Computed values

Q: What does r²SCAN+rVV10 with HSE06 band edges give for the cubic GaAs(100)/tetragonal BaTiO3(100) heterojunction, fit 2?
A: The ΔEv (film relative to the substrate) is 2.74 eV and the ΔEc (film relative to the substrate) is 0.761 eV.

Q: What does r²SCAN+rVV10 give for Fddd TiSi2(010) on P-3m1 CaMg2As2(10-11), fit 2?
A: The shortest interatomic distance across the interface is 2.47 angstrom and the interface dipole is 1.60 eV.

Task: estimate the r²SCAN+rVV10 result for the tetragonal FeGa3(101)/cubic RuTe2(110) interface, fit 2.
Answer: work of separation per unit area 2.08 J m-2, shortest interatomic distance across the interface 2.44 angstrom and interface dipole -0.304 eV

Q: What does r²SCAN+rVV10 give for the cubic AgI(110)/cubic GaN(110) interface?
A: The work of separation per unit area is 0.681 J m-2, the shortest interatomic distance across the interface is 2.20 angstrom and the interface dipole is -0.0368 eV.